With r2SCAN+rVV10//rev-vdW-DF2, we obtain for Ir(Me-amd)(CO) adsorbed on Ir(111) (Me-amd: N,N'-dimethylacetamidinate) (remark: the same calculation in rev-vdW-DF2 missed its lab check) a formation energy E_f with respect to solid iridium and gaseous CH4, NH3, H2O and H2 of 5.22 eV.
Calculations on a stack of α-In2Se3 (fourfold side down), α-In2Se3 (fourfold side down) and α-In2Se3 (fourfold side up) (bottom to top) in AbBcA BcCaB CbAaC stacking (stacking written from the bottom layer up, anion sites capitalized) with rev-vdW-DF2 (remark: not checked against measurements) yield an a (fixed at the monolayer value) of 4.057 Å.
Calculations on tetragonal (P42/nmc) HfO2 with N on 6.25% of the anion sites and compensating vacancies on 3.12% of the O sites (stress-free, Hf32O58N4 cell) with r2SCAN+rVV10 (remark: not checked against measurements; the tetragonal cell is distorted, and is tetragonal only on average) yield a tr(ε∞)/3 of 4.92.
With ωB97X-D3(BJ), we obtain for gaseous GaMe(OH2) (name: aqua(methyl)gallium) a zero point energy (ZPE) of 1.582 eV, a lowest harmonic vibrational wavenumber of 122 cm⁻¹ and a highest harmonic vibrational frequency of 3939 cm⁻¹.
Calculations on the zinc–aluminum complex (Zn_Si–Al_Si) in diamond cubic elemental silicon (charge -1, atom: Zn with 3 Si at 2.32 to 2.33 Å and 1 Al at 2.75 Å, part of the defect) with r2SCAN ΔSCF (remark: such values missed their lab check, which had only other elements; one k-point can split like atoms by about 0.3 eV) yield an initial-state contribution to the Zn 2p core-level shift relative to substitutional Zn on the Si site in charge state -2 of 0.90 eV.
With TASK on r2SCAN geometries, we obtain for Si3Ge (P-4m2) with In on 2.08% of the Si sites (7.5×10²⁰ cm⁻³) (ordered alloy, periodic array of neutral dopants, site beside 2 Si and 2 Ge, at the undoped r2SCAN lattice, site symmetry mm2, no spin-orbit coupling) (remark: the same calculation in HSE06 missed its lab check; another form is close in energy, and other methods may prefer it) a m*_opt along c (rigid-band model of the undoped host at the same hole density) of 0.314 mₑ and a rigid-band in-plane (⊥ c) optical effective mass of the undoped host at the same hole density of 0.315 mₑ.
With RPBE on r2SCAN+rVV10 geometries, we obtain for a shorted capacitor of wurtzite AlN (0001) between V-ended VN(111) electrodes (8 cation planes thick, rock-salt VN strained to fit the film, abrupt single-domain model) (remark: not checked against measurements; the electrode is strained by up to 5.6%; an electrode reconstructed) an out-of-plane electric field in the film (negative when opposite to the polarization) of 7.2 MV/cm.
Calculations on a Ga atom (bonded to 4 O; 2.50 Å from the defect) at interstitial H (charge -1; as a hydroxyl; nearest metals Ga at 2.5 Å, In at 2.8 Å, Zn at 2.8 Å, Zn at 3.2 Å and Ga at 3.3 Å) in non-crystalline In–Ga–Zn oxide with [In]:[Ga]:[Zn] = 3:1:2 with DFT (r2SCAN) (remark: not checked against measurements; a learned potential made the glass; it may ionize in a larger cell; metals trap two of the electrons, and in HSE06 such forms are almost never as stable as charge +1; without the cell's charged background, about 0.2 eV higher per unit of positive charge; with the core hole its sign may differ) yield an initial-state gallium 1s core-electron binding energy minus its mean value in the film without defects of 0.60 eV and an initial-state ΔBE(Ga 1s) vs. the same atom without the defect of 0.52 eV.
Calculations on the chlorine–chlorine complex (Cl_Se–Cl_Se) in 2H-tungsten(IV) selenide (2H polytype, at the measured lattice, charge 0, atom: Se with 3 W at 2.52 to 2.55 Å and 1 Cl at 3.24 Å, 3.2 Å from the defect) with r2SCAN ΔSCF (remark: such values missed their lab check, which had only other elements) yield a Se 3d XPS chemical shift relative to the defect-free host of 0.04 eV, an initial-state term of ΔEB(Se 3d) (defective minus perfect crystal) of 0.08 eV and a final-state term of the Se 3d CLS (referenced to the defect-free bulk) of -0.04 eV.
Calculations on the adsorbed product of the step O-H* + SiHCl3 → O-SiHCl2* + HCl on hydroxylated α-Al2O3(0001), with 15.3 bridging OH per nm² (coverage 0.73 per nm²) with r2SCAN on r2SCAN+rVV10 geometries (remark: the product may have lower forms) yield a vacuum level (VL) shift due to the adsorbate, referenced to the adsorbate-free surface of 0.77 eV.
Calculations on an In atom (with a share of the trapped electrons; neighbours O at 2.06, 2.15 and 2.16 Å; nearest metal In at 2.87 Å; 3.64 Å from the defect) at an O vacancy holding one H (charge -1; as H on metal; the missing O was bonded to 2 In and 1 Zn; nearest metals In at 2.0 Å, In at 2.1 Å, Zn at 2.4 Å, Ga at 2.8 Å and Ga at 2.9 Å) in a-InGaZnO4 with r2SCAN ΔSCF (remark: not checked against measurements; a learned potential made the glass; metals trap two of the electrons, and in HSE06 such forms are almost never as stable as charge +1; without the cell's charged background, about 0.2 eV higher per unit of positive charge) yield a core-electron binding energy shift ΔCEBE of In 3d from the In mean in the defect-free film of -0.52 eV.
Calculations on the oxidation of the Ge–H bond in the SiGe cluster model GeH(SiH3)F–H by HO2⁻ in water (extra explicit H2O: 3, etchant: 1 mol/L, reaction type: multistep oxidation) with ωB97M-V/C-PCM//B3LYP-D4 (remark: this method missed its lab check; the change with temperature is unreliable; probably too high, as this functional overestimates saddles with a long O-O bond; ωB97M-V's barriers for Ge and SiGe are far above those from measured etch rates) yield a log10(k_Eyring/s⁻¹) per bond at 80 °C with 1 mol/L etchant of -5.4.